| compound | space group | system | method | remark | result |
|---|---|---|---|---|---|
| aqueous conversion of [Ga(C3H5NO2S)(H2O)3]⁺ (octahedral, singlet, ligand bound by 1 amine N, 1 carboxyl O and 1 thiol S) to [Ga(C3H6NO2S)(OH)(H2O)2]⁺ (trigonal bipyramidal, singlet, ligand bound by 1 carboxyl O and 1 thiol S, protonated at amine N) | - | balanced by liquid water; ligand, in any protonation state: L-cysteinate | r2SCAN-D4/SMD//B3LYP-D4 with no outer waters | not checked against measurements | standard free energy change ΔG° at 25 °C 7.2 kJ mol⁻¹ |
| a free-standing (001) film of 6 cation layers cut from β (C2/m) Ga2O3 | - | indexed on a 12.2 × 3.0 × 5.8 Å cell, 2×1 cell, with 2 × (O replaced by NH) on each face per 37 Å² cell | LDA on r2SCAN+rVV10 geometries | not checked against measurements; sensitive to the arrangement of H | absolute electrostatic potential energy difference between the vacuum regions on either side of the slab 0.00 eV |
| gas-phase electron-impact dissociative ionization e + GaO(OH) → Ga(OH)⁺ + O + 2e | - | - | B2GP-PLYP-D3(BJ)//ωB97X-D3(BJ) | not checked against measurements | thermodynamic energy threshold E_thr at 0 K 12.85 eV |
| HBr on α-cristobalite SiO2(101) with 2.4 trimethylsiloxy and 2.4 OH groups per nm² | - | 0.61 intact molecules per nm² | RPA@PBEsol//r2SCAN+rVV10 | not checked against measurements; one of several forms of this termination | E_ads (negative for stable adsorption) -0.28 eV |
| missing oxygen atom in amorphous In-Ga-Zn oxide with In, Ga and Zn in the atomic ratio 2:1:2 | - | N = 161 atoms, sample 2 | HISS | a learned potential made the glass; not checked against measurements | energy of the conduction band minimum relative to the (+2/0) transition level, between each charge state's most favourable site 0.17 eV |
| interstitial C at the coincidence interface of Si-terminated CoSi2(111) with Ta-terminated WC-type TaN(0001) | - | one solute atom per 0.86 nm², matched at 7:12 surface cells, rotated by 10.9°, TaN strained by -2.2% and -2.2% | r²SCAN | this method missed its lab check; an idealized interface, with no sites tried inside the TaN; the conductor would break within itself first | change in ideal work of separation per segregant atom, Rice-Wang thermodynamic model, segregant on the TaN fracture surface (negative if embrittling) -0.87 eV; areal change in work of separation caused by the solute (negative if embrittling), solute on the TaN fracture surface -0.16 J/m2 |
| the reaction MoCp(CO)2(NO)* → Mo(cyclo[CCHCHCHCH])(CO)2(NO)* + H* on Mo(110) precovered with 1.7 (Cp) per nm² | - | 1.75 nm² cell | RPBE//rev-vdW-DF2 | the barrier may be too high, as the path starts above the reactants' lowest state; the clean surface's value is doubtful | ΔΔE_TS (covered − clean, each vs. gas phase) 0.59 eV |
| hexagonal lanthana | P-3m1, no. 164 | O_i–Al_La pair, global-minimum configuration found for each charge state | DD-r2SCAN | the supercell may bias an open shell's anisotropy; not checked against measurements | lowest eigenvalue of the elastic dipole tensor in charge state +1, with the Fermi level at the VBM (positive for lattice expansion) -10.9 eV; P_2 (principal elastic dipole components ordered P_1 ≤ P_2 ≤ P_3, positive = expansive), q = +1, E_F = E_VBM -3.6 eV; largest eigenvalue of the defect force-dipole tensor at charge +1, with the Fermi level at the valence band edge (positive when the defect expands the lattice) 6.8 eV |